DFT results

Crystal	Space group	Case	Functional	Remark	Configurational energy (P-6m2 ordering taken as zero) [meV/atom]
AgAuIn4	Pmma, #51	-	r²SCAN	doubtful: the cells may differ in a second way, such as a distortion that only some of them made, so their differences needn't come from the stated change	-3.583
Ni3In2Bi	P6/mmm, #191	ordered, space group P6/mmm, 33% unlike pairs	HSE	doubtful: it includes the strain energy of another functional's geometry	26.74